Computed values

* MoCl$_{4}$(a) → MoCl$_{3}$(a) + Cl(a) on the Mo(110) surface with a preadsorbed hydrogen density of 10.7 atoms/nm², 1.12 nm² cell: rev-vdW-DF2 TS Mo···Cl distance (bond cleavage) 3.50 angstrom, magnitude of the TS imaginary frequency with the slab atoms held fixed 53 1/cm, net adsorbate charge at the transition state from Bader analysis -1.44 e, ZPE difference between transition state and initial state -0.01 eV
* bond cleavage in MoONCl$_{3}$* yielding MoONCl$_{2}$* and Cl* on the Mo/N-terminated (001) facet of β-phase Mo$_{2}$N: rev-vdW-DF2 TS Mo···Cl distance (bond cleavage) 2.96 angstrom, magnitude of the TS imaginary frequency with the slab atoms held fixed 124 1/cm, net adsorbate charge at the transition state from Bader analysis -2.54 e, ZPE difference between transition state and initial state -0.01 eV